DFT results

DD-r2SCANH run on Cs4SiGeS6 [Cm], external pressure of 8 GPa finished: calculated bandgap = 4.55 eV
B3LYP run on B4PAsSb2 [Amm2], biaxially strained by -0.75% in the (010) plane finished: calculated bandgap = 1.92 eV